Computed values

Calculations on LuScB2O6 in R-3 with PBEsol yield a highest zone-centre vibration of the computed cell of 1228 cm⁻¹ and an energy of mixing from LuBO3 and ScBO3 in the R-3c structure of -2.060 meV/atom.
Calculations on CaPb₃Ge₂O₈ in C2 with HSE06 yield a highest zone-centre vibration of the computed cell of 781.9 cm⁻¹.
Calculations on Y₃In₃Se₂S₄ in P1 with r²SCAN yield a highest zone-centre vibration of the computed cell of 269.0 cm⁻¹, a Poisson's ratio (Hill average) of 0.237, a longitudinal speed of sound in a polycrystal of 2.855 km/s, a transverse speed of sound in a polycrystal of 1.677 km/s and an elastic Debye temperature of 181.8 K.
Calculations on Cs₂CaICl₃ in Immm with PET-MAD-S 1.6 (machine-learned potential) yield a highest zone-centre vibration of the computed cell of 262.0 cm⁻¹.
Calculations on NaAg₃ZrSeS₃ in R3m with Hartree-Fock yield a highest zone-centre vibration of the computed cell of 373.5 cm⁻¹ and an energy of mixing from NaAg3ZrSe4 and NaAg3ZrS4 in the P-43m structure of -0.645 meV/atom.
Calculations on Cs10AgAuO4Te2 in I4/mmm with SevenNet-l3i5+D3(BJ) (machine-learned potential) yield a highest zone-centre vibration of the computed cell of 554.6 cm⁻¹ and an energy of mixing from Cs5AgO2Te and Cs5AuO2Te in the P4/mmm structure of 0.434 meV/atom.
With MACE-MPA-0 (machine-learned potential), we obtain for Ta4Nb3WIr2 in Amm2 a highest zone-centre vibration of the computed cell of 231.8 cm⁻¹ and an energy of mixing from Ta2W2Ir and Ta2Nb2Ir in the I4/mmm structure of -7.956 meV/atom.
With MACE-MPA-0 (machine-learned potential), we obtain for Mn₃FeC₄ in Pmm2 a highest zone-centre vibration of the computed cell of 485.0 cm⁻¹.